Calculated properties

[r2SCAN+rVV10] Tl2SnAs2O6 (P-3m1, trigonal): E_f = -1.4 eV atom⁻¹
[r2SCAN] Li5Mn2P4 (I-4): E_f = -0.6 eV atom⁻¹
[r2SCAN] SrPb2TeO6 (R-3): E_f = -1.7 eV atom⁻¹
[r2SCAN+rVV10] Cs2MoO2F4 (I4/mmm): E_f = -2.7 eV atom⁻¹
[HSE06+D3] Na4NbS2F3 (R3m): E_f = -2.3 eV atom⁻¹
[PBE] cesium magnesium bromide (CsMgBr3) (P63/mmc, hexagonal): E_f = -1.7 eV atom⁻¹
[r2SCAN] AlRuReO6 (P42nm, tetragonal): E_f = -2.0 eV atom⁻¹
[r2SCAN] K2ZnPtF6 (Fm-3m, cubic): E_f = -2.3 eV atom⁻¹
[r2SCAN] CaVSbO6 (P3, trigonal): E_f = -2.4 eV atom⁻¹
[r2SCAN+U] CsMoCl3 (C2/c, monoclinic): E_f = -1.6 eV atom⁻¹
[PBE] Ce4B2N5 (C2/m, monoclinic): E_f = -1.4 eV atom⁻¹
[HSE06] AgBiF4 (P-6): E_f = -2.0 eV atom⁻¹
[PBE] KBaCaTaO5 (P4/nmm, tetragonal): E_f = -2.6 eV atom⁻¹
[r2SCAN] gadolinium indate (GdInO3) (Pnma, orthorhombic): E_f = -2.8 eV atom⁻¹
[r2SCAN] Si3B4O12 (Cm, monoclinic): E_f = -2.7 eV atom⁻¹
[r2SCAN+U] K4GeV7O20 (Pc, monoclinic): E_f = -2.4 eV atom⁻¹
[r2SCAN] Mn6BeB2H (Fmmm, orthorhombic): E_f = -0.2 eV atom⁻¹
[r2SCAN+rVV10] RbMnO2 (P21/m, monoclinic): E_f = -2.0 eV atom⁻¹
[r2SCAN] La2FeAlO6 (R-3, rhombohedral): E_f = -3.2 eV atom⁻¹
[r2SCAN+rVV10] KBeBi (P63/mmc): E_f = -0.2 eV atom⁻¹
[r2SCAN] RbNaMn2As2 (P4/nmm, tetragonal): E_f = -0.7 eV atom⁻¹
[PBE] BaB8C (P4/mmm, tetragonal): E_f = -0.2 eV atom⁻¹
[r2SCAN+U+rVV10] Al2VO3(OH)3 (Pnma, orthorhombic): E_f = -2.4 eV atom⁻¹
[r2SCAN] Er7Ru2Po2 (Imm2, orthorhombic): E_f = -0.7 eV atom⁻¹